First-principles data

Formula	Space group	System	Functional	Remark	Result
gamma-TiAl	P4/mmm	Mn substituting for Al, 1 in 16	r2SCAN+rVV10	-	near-Fermi-level density of states (DOS, window half-width ≈ 0.4 eV) 0.784 states/eV per atom
RhZrMg	P4/nmm, No. 129	(100) slab, 9.7 Å film	DFT-PBEsol	-	work function 3.86 eV
Al₂Fe₃Si₃	P1̄, No. 2	Au-for-Al substitution (15-fold site), 1 in 8	DFT-r2SCAN	-	lattice parameter a 4.565 Å; unit-cell parameter b 6.276 Å; length of lattice vector c 7.476 Å; avg. dopant–NN distance (15 neighbors) 2.800 Å; per-atom volume change ΔV/V0 1.189 %
AlGa₂Ca₄	R3̄m, No. 166	(101̄1) slab, 8.7 Å film	DFT-r2SCAN	-	near-Fermi-level density of states (DOS, window half-width ≈ 0.2 eV) 1.154 states/eV per atom
A15 Nb₃Si	-	-	DFT-PBEsol	-	near-Fermi-level density of states (DOS, window half-width ≈ 0.4 eV) 1.065 states/eV per atom
ordered ZnAl₀.₅In₀.₅NO	Pc, No. 7	-	DFT-r2SCAN	-	hole eff. mass (directional harmonic avg.) 0.622 m_0; 50th-percentile optical transition energy 7.522 eV; ΔE_mix vs. Pca21 ZnAlNO and Pca21 ZnInNO 32.34 meV atom⁻¹
MgCdCu3Si	P63mc	-	PBEsol+D3(BJ)	doubtful	near-Fermi-level density of states (DOS, window half-width ≈ 0.4 eV) 0.228 states/eV per atom
InAg₂Zr	P4mm, No. 99	(110) slab, 6.8 Å film	DFT-HSE06	-	calculated band-gap energy 0.00 eV
ZrPdCoSi₂	F222, No. 22	-	HISS	-	near-Fermi-level density of states (DOS, window half-width ≈ 0.4 eV) 0.366 states/eV per atom; ΔE_mix vs. I4/mmm Co₂ZrSi₂ and I4/mmm Pd₂ZrSi₂ 107.3 meV atom⁻¹
VGe2	I4/mmm	neutral V vacancy, 27-atom cell	DFT-PBEsol	-	near-Fermi-level density of states (DOS, window half-width ≈ 0.4 eV) 0.619 states/eV per atom
AlZnRhIr	P4̄3m, No. 215	-	DFT-r2SCAN	-	lattice parameter a 5.974 Å; ρ 12.07 g/cm³; mean nearest-neighbour (NN) spacing 2.574 Å; average distance between Al and its 8 nearest neighbours 2.575 Å
MoSnSe₃Te	Pm, No. 6	atomically thin sheet, 1 layer	DFT (LDA)	-	near-Fermi-level density of states (DOS, window half-width ≈ 0.2 eV) 0.429 states/eV per atom
MnSc₂Ge₂	P4/mbm, No. 127	-	DFT-PBEsol	not the ground state	near-Fermi-level density of states (DOS, window half-width ≈ 0.2 eV) 0.818 states/eV per atom; electron spin polarization in an energy window around EF -32.60 %; modulus of rigidity (Hill average) 75.08 GPa; polycrystalline Young's modulus (Hill) 179.0 GPa; single-crystal elastic constant C11 175.9 GPa; single-crystal elastic constant C12 60.19 GPa
NiPtCo₂Fe₂	P3̄m1, No. 164	-	DFT-PBEsol	-	near-Fermi-level density of states (DOS, window half-width ≈ 0.2 eV) 0.577 states/eV per atom; electron spin polarization in an energy window around EF -44.24 %; largest local spin magnetic moment μ_spin 2.742 μB
strontium titanium trioxide (SrTiO₃)	R3̄, No. 148	(101̄1) slab, 17.8 Å film	DFT-HSE06	-	mean nearest-neighbour (NN) spacing 1.971 Å; slab thickness between the outermost nuclei 17.31 Å; min. internuclear distance 1.745 Å
HfGe	Cmcm	-	DFT-r2SCAN	-	average volume per atom 18.1 Å^3/atom
YLa₂SbP	Pmc2₁, No. 26	-	vdW-DF-cx	doubtful: it includes the strain energy of another functional's geometry	formation enthalpy -1.16 eV per atom
inverse perovskite InTi₃N	-	C-for-N substitution, 1 in 8	DFT-r2SCAN	-	lattice parameter a 4.187 Å; avg. dopant–NN distance (6 neighbors) 2.107 Å; per-atom volume change ΔV/V0 0.441 %
AlGa₆Sb₇	Imm2, No. 44	Zn-for-Ga substitution (site 2 of 3), 1 in 12	DFT-PBEsol	-	substitutional energy 0.37 eV
Hg₄Mg₂S₂Te₃Se	Cm, No. 8	-	MACE-MPA-0 (machine-learned potential)	-	modulus of rigidity (Hill average) 13.44 GPa; polycrystalline Young's modulus (Hill) 36.00 GPa; highest Γ-point phonon frequency of the simulation cell 249.6 cm-1; ΔE_mix vs. P3m1 MgHg₂STe₂ and P3m1 MgHg₂SSe₂ -2.854 meV atom⁻¹; ν_VRH 0.340; polycrystalline longitudinal sound velocity 3.018 km/s
ordered Cd₀.₅Hg₀.₅Te	P3m1, No. 156	S-for-Te substitution (site 4 of 6), 1 in 24	DFT-r2SCAN	-	lattice parameter a 4.619 Å; length of lattice vector c 22.73 Å; avg. dopant–NN distance (4 neighbors) 2.640 Å; per-atom volume change ΔV/V0 -1.214 %
NbVO5	P21/m	-	PBEsol+U	-	calculated band-gap energy 2.25 eV
Ti6C2O	P42/mnm	B substituting for C, 25% B	HSEsol	-	near-Fermi-level density of states (DOS, window half-width ≈ 0.4 eV) 0.398 states/eV per atom
CoNbTaSi₂	Imm2, No. 44	-	DFT (LDA)	-	average volume per atom 13.6 Å^3/atom
Nb₂AlScO₈	Cm, No. 8	neutral vacant O site (site 3 of 8), 36-atom cell, from the pure elements	DFT-HSE06	-	formation energy E_f 6.00 eV
IrSF	P3m1, No. 156	atomically thin sheet, 4 layers	MS2	doubtful	conduction band minimum below the vacuum level 3.87 eV
Ti2WAl	Fm-3m	neutral W vacancy, 32-atom cell, from the pure elements	DFT-PBEsol	-	formation energy E_f 1.21 eV
ordered GeS₁.₅Se₀.₅	Cm, No. 8	P-for-S substitution (site 2 of 3), 5.56% P	optB88-vdW	-	total magnetic moment per cell 1 μB; largest local spin magnetic moment μ_spin 0.330 μB
Al₃Co	P1̄, No. 2	-	DFT (LDA)	-	near-Fermi-level density of states (DOS, window half-width ≈ 0.4 eV) 0.281 states/eV per atom
Al₇Ag₃	-	slab cut parallel to the (110) plane, about 12 Å thick ({551} on the underlying cubic axes), with Sn for the outermost Al	DFT-HSE06	-	calculated band-gap energy 0.00 eV
IrCo4Ni2	R3m	-	MACE-MPA-0 (machine-learned potential)	-	compression modulus 221 GPa
Zr₃Hf₄N₈	C2/m, No. 12	neutral vacant Zr site (site 1 of 2), 30-atom cell, from the pure elements	DFT-PBEsol	-	formation energy E_f 4.78 eV